Calculated properties

HSE06 run on NaLaP2O7 (Pnma, no. 62) finished: electronic part of the relative permittivity (εel) = 2.68, refr. index = 1.64, birefringence = 0.034, reflectivity below the band gap = 0.058, electronic polarisability = 12.6 Å³ per formula unit
HSE06 + SOC run on matlockite-type calcium hydride chloride, n-type carriers finished: thermopower at 900 K for a doping level of 1e+18 cm⁻³ = -584 μV/K, thermopower at 900 K for a doping level of 1e+19 cm⁻³ = -387 μV/K, thermopower at 900 K for a doping level of 1e+20 cm⁻³ = -200 μV/K, thermopower at 900 K for a doping level of 1e+21 cm⁻³ = -82 μV/K
r2SCAN run on melilite-type barium magnesium disilicate, temperature: 300 K finished: lattice thermal conductivity κL in the a direction = 4.1 W/(m·K), κph ∥ b = 4.1 W/(m·K), κL along c = 2.7 W/(m·K)
r2SCAN run on La2ZnO4 (Pnma, no. 62) finished: average on-site force constant of La = 191 N/m, average on-site force constant of Zn = 207 N/m, average on-site force constant of O = 144 N/m